Simulation summary

According to r²SCAN, Pd$_{5}$Rh$_{4}$V$_{2}$Mg (P4/mmm, no. 123) has a decomposition energy ΔE$_{d}$ (compound minus competing phases) of 35 meV/atom and a density of states at the Fermi level of 0.85 per eV per atom.

According to r2SCAN+U, CoTaO4 (I41md) has a decomposition energy ΔE$_{d}$ (compound minus competing phases) of 72 meV/atom.

According to r²SCAN, SnPd$_{2}$Na$_{2}$ (P$\bar{3}$m1, no. 164) has a decomposition energy ΔE$_{d}$ (compound minus competing phases) of 30 meV/atom and a density of states at the Fermi level of 0.30 per eV per atom.

At the r2SCAN+rVV10 level, Au$_{3}$BiI$_{6}$ (P$\bar{1}$, no. 2) shows a decomposition energy ΔE$_{d}$ (compound minus competing phases) of 25 meV/atom.

According to r²SCAN, AlBO3 (C2/c) has a decomposition energy ΔE$_{d}$ (compound minus competing phases) of 50 meV/atom.

According to r²SCAN, MgAu2S2 (I-42d) has a decomposition energy ΔE$_{d}$ (compound minus competing phases) of 101 meV/atom.

At the r²SCAN level, Ta$_{3}$C$_{2}$N (R$\bar{3}$m, no. 166) shows a decomposition energy ΔE$_{d}$ (compound minus competing phases) of 42 meV/atom and a density of states at the Fermi level of 0.27 per eV per atom.

At the rev-vdW-DF2 level, Th2SeS3 (Pmc21) shows a decomposition energy ΔE$_{d}$ (compound minus competing phases) of 7 meV/atom.

At the r²SCAN level, Sn$_{2}$InLa$_{2}$ (P4/mbm, no. 127) shows a decomposition energy ΔE$_{d}$ (compound minus competing phases) of 25 meV/atom and a density of states at the Fermi level of 0.55 per eV per atom.

At the GGA-PBE level, Rh$_{2}$LaP$_{2}$ (I4/mmm, no. 139) shows a decomposition energy ΔE$_{d}$ (compound minus competing phases) of 60 meV/atom.

At the r2SCAN+rVV10 level, half-Heusler BiMgLi (F$\bar{4}$3m, no. 216) shows a decomposition energy ΔE$_{d}$ (compound minus competing phases) of -78 meV/atom.

At the r2SCAN+rVV10 level, WK$_{4}$O$_{4}$Te (Pm, no. 6) shows a decomposition energy ΔE$_{d}$ (compound minus competing phases) of 33 meV/atom.

According to r2SCAN+U, TcFe$_{2}$MnO$_{6}$ (R3, no. 146) has a decomposition energy ΔE$_{d}$ (compound minus competing phases) of 26 meV/atom.

At the GGA-PBE level, Os$_{2}$TaTi (P4/mmm, no. 123) shows a decomposition energy ΔE$_{d}$ (compound minus competing phases) of 2 meV/atom.

According to r²SCAN, Be$_{2}$Co$_{2}$Zr (I4/mmm, no. 139) has a decomposition energy ΔE$_{d}$ (compound minus competing phases) of 66 meV/atom and a density of states at the Fermi level of 0.23 per eV per atom.

According to r²SCAN, Li8Tc6O25 (P1) has a decomposition energy ΔE$_{d}$ (compound minus competing phases) of 30 meV/atom.

At the r²SCAN level, Ni$_{3}$V$_{2}$Ta$_{4}$Si$_{3}$ (Amm2, no. 38) shows a decomposition energy ΔE$_{d}$ (compound minus competing phases) of 85 meV/atom and a density of states at the Fermi level of 0.73 per eV per atom.

At the r2SCAN+U level, ScMnBa$_{2}$O$_{5}$ (Pmc2$_{1}$, no. 26) shows a decomposition energy ΔE$_{d}$ (compound minus competing phases) of 18 meV/atom.

At the r2SCAN+D4 level, (C$_{4}$H$_{4}$N$_{2}$)(I$_{2}$) (P$\bar{1}$, no. 2) shows a decomposition energy ΔE$_{d}$ (compound minus competing phases) of 345 meV/atom.

According to r²SCAN, SnNbMn$_{2}$ (Fm$\bar{3}$m, no. 225) has a decomposition energy ΔE$_{d}$ (compound minus competing phases) of -4 meV/atom and a density of states at the Fermi level of 0.39 per eV per atom.

According to r²SCAN, Sr2BN2(N3) (P2/m) has a decomposition energy ΔE$_{d}$ (compound minus competing phases) of 112 meV/atom.

At the r²SCAN level, CsAuHg (P4/nmm) shows a decomposition energy ΔE$_{d}$ (compound minus competing phases) of 28 meV/atom.

According to r2SCAN+rVV10, HgTl$_{2}$O$_{2}$ (C2/m, no. 12) has a decomposition energy ΔE$_{d}$ (compound minus competing phases) of 37 meV/atom.

According to r2SCAN+rVV10, Ir$_{3}$GaSe$_{5}$ (Pmn2$_{1}$, no. 31) has a decomposition energy ΔE$_{d}$ (compound minus competing phases) of 13 meV/atom.

According to r2SCAN+U, Tc$_{2}$VLiO$_{6}$ (R3, no. 146) has a decomposition energy ΔE$_{d}$ (compound minus competing phases) of 43 meV/atom.

At the r2SCAN+U level, CoLaO$_{3}$ (P2$_{1}$/c, no. 14) shows a decomposition energy ΔE$_{d}$ (compound minus competing phases) of -28 meV/atom.

According to r²SCAN, RhVO4 (P2/c) has a decomposition energy ΔE$_{d}$ (compound minus competing phases) of 33 meV/atom.

At the r²SCAN level, NiF3 (R-3) shows a decomposition energy ΔE$_{d}$ (compound minus competing phases) of -109 meV/atom.

At the r2SCAN+rVV10 level, TcTiS$_{2}$Br$_{2}$ (Imm2, no. 44) shows a decomposition energy ΔE$_{d}$ (compound minus competing phases) of 15 meV/atom.

At the r²SCAN level, Al$_{2}$Ag$_{6}$Si$_{2}$O$_{9}$ (P1, no. 1) shows a decomposition energy ΔE$_{d}$ (compound minus competing phases) of 55 meV/atom.

At the r²SCAN level, GaCuLa$_{2}$O$_{6}$ (C2/m, no. 12) shows a decomposition energy ΔE$_{d}$ (compound minus competing phases) of 37 meV/atom.

According to r2SCAN+rVV10, GaSi$_{2}$As (I$\bar{4}$2d, no. 122) has a decomposition energy ΔE$_{d}$ (compound minus competing phases) of 223 meV/atom.